Calculated properties

r2SCAN+U run on V(SO4)F (P-1) finished: pressure derivative of the band gap = 2.0 meV/GPa, theoretical dE_g/d ln V = -0.11 eV, theoretical dE_g^dir/d ln V = -0.01 eV, logarithmic derivative of the magnetic moment with respect to volume = 0.00, bulk modulus B = 54.8 GPa
r2SCAN run on Zn2MnPd2O8 (C2/m, no. 12) finished: pressure derivative of the band gap = 15.3 meV/GPa, theoretical dE_g/d ln V = -2.27 eV, theoretical dE_g^dir/d ln V = -2.08 eV, logarithmic derivative of the magnetic moment with respect to volume = 0.24, bulk modulus B = 148 GPa